* orthorhombic BaSrCa2S4 (space group Imma): r2SCAN+rVV10 and r2SCAN conduction-band Fröhlich electron–phonon coupling constant 1.68, polaronic binding energy of a conduction electron 65 meV, electron polaron effective mass 0.60 m₀, valence-band Fröhlich constant 2.25, hole polaron stabilization energy 87 meV, polaron-renormalized hole effective mass 1.2 m₀
* SnSe3 (space group P21/m): r2SCAN + spin-orbit coupling (remark: The undoped crystal's own electrons and holes change the coefficient by 10 μV/K or more up to 10²⁰ per cm³ at 300 K, up to 10²⁰ at 600 K and up to 10²¹ at 900 K, and the second set's often at heavier doping and lower temperature too. Those values hang on the overlap, and on giving electrons and holes the same relaxation time. r2SCAN can close a real gap. HSE06 gives these bands no gap) smallest principal value of intrinsic σ/τ at 300 K 18 ×10¹⁸ per Ω m s, smallest principal value of intrinsic σ/τ at 600 K 20 ×10¹⁸ per Ω m s, smallest principal value of intrinsic σ/τ at 900 K 24 ×10¹⁸ per Ω m s
* TiNbMo (space group P3m1): DFT (r2SCAN) ħΩ_p 5.1 eV, ⟨v_F²⟩^(1/2) 0.38 ×10⁶ m/s, ħω_ln 18 meV, root-mean-square phonon energy ħω_2 weighted by electron–phonon coupling 21 meV, electron-phonon coupling constant λ times mean square phonon energy 330 meV², energy below which phonons contribute 50% of the EPC constant λ 20 meV
* orthorhombic Ba2CdAs2 (space group Cmc21), holes: HSE06 + spin-orbit coupling Seebeck coefficient S at T = 600 K and doping concentration 1e+18 cm⁻³ 537 μV/K, Seebeck coefficient S at T = 600 K and doping concentration 1e+19 cm⁻³ 344 μV/K, Seebeck coefficient S at T = 600 K and doping concentration 1e+20 cm⁻³ 180 μV/K, Seebeck coefficient S at T = 600 K and doping concentration 1e+21 cm⁻³ 70 μV/K
* tetragonal ordered CdSe0.5S0.5 (space group I-42d): r2SCAN and r2SCAN+rVV10 static ε_r 9.4
* triclinic PtSi3As2 (space group P1): DFT (r2SCAN) (remark: signs depend on the cell's orientation) piezo coefficient d11 0.3 pC/N, piezo coefficient d12 -0.2 pC/N, piezo coefficient d13 0.0 pC/N, piezo coefficient d14 -0.5 pC/N, piezo coefficient d15 0.6 pC/N, piezo coefficient d16 -2.0 pC/N
* monoclinic Ba2CuF7 (space group C2/c): hybrid DFT (HSE06) electronic dielectric constant 2.51, index of refraction (n) 1.58, birefringence δ 0.158, sub-bandgap reflectance 0.051, electronic part of the polarisability (α_el) 12.6 Å³ per formula unit
* Cd2GeAs4 (space group Pnma): DFT (r2SCAN) strongest infrared line wavenumber 201 cm-1, IR intensity of the most intense mode 143 km/mol, sum of IR intensities 876 km/mol, wavenumber of the highest-lying longitudinal polar phonon 284 cm-1
* orthorhombic Zn(NH3)CO3 (space group Pna21), n-type carriers: r2SCAN + spin-orbit coupling Seebeck coefficient S at T = 900 K and doping concentration 1e+18 cm⁻³ -574 μV/K, Seebeck coefficient S at T = 900 K and doping concentration 1e+19 cm⁻³ -377 μV/K, Seebeck coefficient S at T = 900 K and doping concentration 1e+20 cm⁻³ -190 μV/K
* CdSiAsP (space group Cc), at 300 K: DFT (r2SCAN) phonon frequency below which 50% of the heat is carried for a grain size of 100 nm 51 cm-1, phonon frequency below which 90% of the heat is carried for a grain size of 100 nm 168 cm-1
* orthorhombic NbRuP (space group Pnma), n-type carriers: HSE06 + spin-orbit coupling Seebeck coefficient S at T = 900 K and doping concentration 1e+18 cm⁻³ -4 μV/K, Seebeck coefficient S at T = 900 K and doping concentration 1e+19 cm⁻³ -5 μV/K, Seebeck coefficient S at T = 900 K and doping concentration 1e+20 cm⁻³ -5 μV/K, Seebeck coefficient S at T = 900 K and doping concentration 1e+21 cm⁻³ -10 μV/K
* B20 PtGa: DFT (r2SCAN) ħΩ_p 3.3 eV, ⟨v_F²⟩^(1/2) 0.55 ×10⁶ m/s, D(E_F) including both spins 0.20 per eV per atom, dimensionless electron–phonon coupling (EPC) strength λ 0.25, transport electron-phonon coupling constant 0.26, median phonon energy weighted by α_tr²F(ω)/ω 10 meV